DFT results

[ωB97M-V/SMD//B3LYP-D4 with no outer waters] [TiF(H2O)5]³⁺(aq), singlet octahedral complex: intrinsic atomic orbital charge on Ti = 1.73 e, intrinsic atomic orbital charge on the F ligand = -0.35 e, mean intrinsic atomic orbital charge per water ligand = 0.33 e, intrinsic atomic orbital charge on the most positive H = 0.480 e
[ωB97M-V/SMD//B3LYP-D4 with no outer waters] [TiCl4(H2O)2] species in an aqueous medium, singlet octahedral complex: intrinsic atomic orbital charge on Ti = 1.09 e, mean intrinsic atomic orbital charge per Cl ligand = -0.37 e, mean intrinsic atomic orbital charge per water ligand = 0.19 e, intrinsic atomic orbital charge on the most positive H = 0.441 e
[ωB97M-V/SMD//B3LYP-D4 with no outer waters] aqueous [Ti(C2O4)(OH)2(H2O)2], distorted octahedral, singlet, ligand bound by 2 carboxyl O; ligand, in any protonation state: oxalate: intrinsic atomic orbital charge on Ti = 1.50 e, intrinsic atomic orbital charge on the oxalate ligand = -1.29 e, mean intrinsic atomic orbital charge per water ligand = 0.19 e, mean intrinsic atomic orbital charge per hydroxide ligand = -0.30 e, intrinsic atomic orbital charge on the most positive H = 0.449 e
[ωB97M-V/SMD//B3LYP-D4 with no outer waters] aqueous [TiO(C6H4O2)(OH)2]²⁻, distorted square pyramidal, singlet, ligand bound by 2 phenolic O; ligand, in any protonation state: catecholate: intrinsic atomic orbital charge on Ti = 1.38 e, intrinsic atomic orbital charge on the catecholate ligand = -1.37 e, mean intrinsic atomic orbital charge per hydroxide ligand = -0.56 e, intrinsic atomic orbital charge on the oxo ligand = -0.88 e, intrinsic atomic orbital charge on the most positive H = 0.378 e
[ωB97M-V/SMD//B3LYP-D4 with no outer waters] [TiOCl3(OH)]2− in water, distorted square pyramidal, S = 0: intrinsic atomic orbital charge on Ti = 1.18 e, mean intrinsic atomic orbital charge per Cl ligand = -0.63 e, intrinsic atomic orbital charge on the hydroxide ligand = -0.54 e, intrinsic atomic orbital charge on the oxo ligand = -0.74 e, intrinsic atomic orbital charge on the most positive H = 0.380 e